With TPSSh, we obtain for monoclinic InGa$_2$NAsP (Cm) (remark: doubtful: it includes the strain energy of another functional's geometry) an energy difference ΔE with respect to the Pm arrangement having 67% dissimilar-atom pairs of 3.888 meV atom⁻¹.
With DFT-HSE06, we obtain for monoclinic GeBiSbSe$_4$ (Cm) (remark: doubtful: it includes the strain energy of another functional's geometry) an energy difference ΔE with respect to the Pm arrangement having 67% dissimilar-atom pairs of 2.172 meV atom⁻¹.
Calculations on Ag8Al3Ga3 (Pm) (Pm order with 42% unlike pairs) with BLYP (remark: doubtful: it includes the strain energy of another functional's geometry) yield an energy difference ΔE with respect to the Pm arrangement having 67% dissimilar-atom pairs of -1.539 meV atom⁻¹.